According to transition-state theory on HSE06-D3(BJ)//r2SCAN+rVV10, the reaction O-[C3H9Si]* + InCp → O-In* + [C3H9Si]C5H5 (InCp = (cyclopentadienyl)indium) at a full inhibitor layer of (dimethylamino)trimethylsilane (bound by SiMe3(NMe2) + H* → SiC3H9* + C2H7N; 2.8 per nm²) on amorphous SiO$_{2}$ surface bearing 4.1 OH groups per nm² (cell footprint 1.45 nm², gas pressure set to 10 Pa) (remark: not checked against measurements; one patch of a glass that a learned potential made; the slab has a lower form; with estimated vibrations) has a log10 of the net rate per site in s⁻¹ at 150 °C, ignoring competing reactions of -24.0, a log10 of the net rate per site in s⁻¹ at 250 °C, ignoring competing reactions of -19.2 and a log10 of the net rate per site in s⁻¹ at 350 °C, ignoring competing reactions of -16.0.